DFT results

crystal	space group	case	method	remark	result
monoclinic Tl₄PbO₃	Cm	-	rev-vdW-DF2	-	density ρ 9.98 g cm⁻³; decomposition energy ΔE_d (compound minus competing phases) 39 meV per atom
rhombohedral LaIr₄Sn₃Sb₉	R3	temperature: 300, bands: hse06, carriers: electrons, doping: 19	AMSET without the carriers' screening of phonons (r²SCAN's bands fitted to HSE06's, with spin-orbit coupling)	-	n-type Seebeck coefficient S (10¹⁹ cm⁻³, 300 K, AMSET) -437 μV K⁻¹; n-type PF_max at 300 K calculated with AMSET 40.9 μW/(cm K²); maximum n-type power factor along the best axis at 300 K (AMSET) 41.0 μW/(cm K²); best-to-worst-axis S²σ ratio at 300 K from AMSET, at the electron concentration that maximizes the best-axis S²σ 1.0; maximum figure of merit zT under electron doping at 300 K using an assumed lattice thermal conductivity 0.73
cubic TiV₂O₇	Pa3̄	-	r²SCAN+U	-	high-frequency dielectric constant 4.74
cubic Laves phase TaCr₂	-	-	r²SCAN+rVV10	-	magnetic moment per atom 0.0 μB/atom
CuAu-ordered Ga₀.₅Al₀.₅N	-	temperature: 300, grain: 20	r2SCAN	-	c-axis lattice thermal conductivity at 300 K from the Boltzmann transport equation with r2SCAN 118.59 W m-1 K-1
tetragonal LiFe₂CrV₂O₈	P4₃2₁2	-	r²SCAN+U	-	E_f -2.2 eV per atom
MgSc₂S₄ thiospinel	-	-	G0W0@r²SCAN, with spin-orbit coupling where it matters, averaged at 300 K, over all directions	-	average electron effective mass (G0W0) 0.57 m₀
Zn2AuInSn2Te8	P-4	-	r²SCAN+rVV10	-	V/N 33 Å^3/atom
orthorhombic HoCuO₃	Pbcm	-	r²SCAN+U	-	density ρ 7.74 g cm⁻³; decomposition energy ΔE_d (compound minus competing phases) 40 meV per atom
orthorhombic BaLaSiN₃	Cmce	-	DD-r²SCANH with spin-orbit coupling	-	calculated band-gap energy 2.5 eV
AlHfNbO6	P42nm	-	SCAN	-	V/N 11 Å^3/atom
monoclinic CuMnO₂	C2/m	-	r²SCAN+U	-	magnetic moment per atom 0.0 μB/atom
rhombohedral LiCuO₂	R3̄m	-	r²SCAN+U+rVV10	-	rigidity modulus 85 GPa; elastic modulus (E) 211 GPa
orthorhombic Y₃CN	Fddd	-	r2SCAN	-	maximum local magnetic moment 0.04 μ_B; volume magnetization μ_0M 0.03 T; abs((N_↑ − N_↓)/(N_↑ + N_↓)) at E_F 9 %
orthorhombic ordered Cs₀.₅K₀.₅GaO₂	Pbca	temperature: 300	Boltzmann equation in PET-MAD, on a structure that the potential relaxed and DFT didn't	-	off-diagonal share of the lattice thermal conductivity at 300 K in an MLIP-based BTE calculation 53.24 %; four-phonon scattering rate normalized to the total rate for heat-carrying phonons at 300 K (BTE with MLP force constants) 15.3 %; phonon MFP at 50% of cumulative κ_L at 300 K from the Boltzmann transport equation with an MLIP 6.3 nm; phonon thermal conductivity along a at 300 K from the BTE with MLIP force constants 1.04 W m-1 K-1; lattice thermal conductivity along the b axis at 300 K from the Boltzmann transport equation with a machine-learning potential 0.99 W m-1 K-1; lattice contribution to the c-axis thermal conductivity at 300 K from Boltzmann transport theory with a machine learning potential (MLP) 1.27 W m-1 K-1
trigonal BeNiO₂	P3m1	(112̄0) facet	r²SCAN+U	perhaps lowered by a distortion	specific surface energy 1.1 J m-2
BiAsSe2	R-3m	-	PBEsol	-	bulk modulus B_0 55 GPa
monoclinic SmY₂Ta₃O₁₂	P2/c	-	r2SCAN	-	bulk modulus B_0 159 GPa
Sn5Ge	Ccce	-	r2SCAN	-	bulk modulus B_0 44 GPa
PtZn4	P213	(100) surface	r2SCAN	-	specific surface energy 1.2 J m-2
orthorhombic Co₂RhS₄	Imma	-	r2SCAN	-	magnetic moment per atom 0.0 μB/atom
rhombohedral Pt₁₆Sn₁₆S₁₅	R3	-	r2SCAN	-	E_f -0.6 eV per atom
MgIn4P4Te	Imm2	-	r²SCAN+rVV10	-	E_f -0.5 eV per atom
TiRuZnSi	F-43m	-	r2SCAN	-	E_f -0.4 eV per atom